Cu4Ge (copper germanide) (P4/nbm) by PET-OMAD-S (machine-learned potential) (remark: doubtful: it relaxed to a cell whose proportions differ from the given one's by over 8%) -> formation enthalpy 0.13 eV per atom
Li2CaBr4 (lithium calcium bromide) (C2/m) by r2SCAN -> formation enthalpy -2.08 eV per atom
α-Zn3V2O8 by rev-vdW-DF2 (remark: doubtful: it includes the strain energy of another functional's geometry) -> formation enthalpy -2.09 eV per atom
Pd9ZnBi2 intermetallic (P4/mmm) by optB88-vdW (remark: doubtful: it includes the strain energy of another functional's geometry) -> formation enthalpy -0.17 eV per atom
V7W2Mo2 intermetallic (C2/m) by r²SCAN+SOC (remark: doubtful: it includes the strain energy of another functional's geometry) -> formation enthalpy -0.08 eV per atom
Ag3ZnIn3 (P63/mmc) by PBEsol -> formation enthalpy 0.02 eV per atom
Co2Ni2Cu intermetallic (P-3m1) by r2SCAN (remark: doubtful: it includes the strain energy of another functional's geometry) -> formation enthalpy 0.00 eV per atom
W2AlInO8 (P-3m1) by HSE06 -> formation enthalpy -1.76 eV per atom
ordered In0.25Al0.75P0.5As0.5 (R3m) by MACE-MPA-0+D3(BJ) (machine-learned potential) -> formation enthalpy -0.40 eV per atom
RuOs3Te4Se4 (C2/m) by PBEsol -> formation enthalpy -0.17 eV per atom
BiSb3S6 (P2_1/m) by LDA -> formation enthalpy -0.34 eV per atom
BeCdSn4Zn2Te8 (P-1) by vdW-DF2 (remark: doubtful: it includes the strain energy of another functional's geometry) -> formation enthalpy -0.03 eV per atom